| formula | case | theory | bond length Al-F (at the defect, 64-site cell, one k-point) [Å] |
|---|---|---|---|
| Ge (germanium) | Fᵢ-Al_Ge complex, experimental lattice constants, q = -2, C_3v point group | hybrid DFT (HSE06) | 1.795 |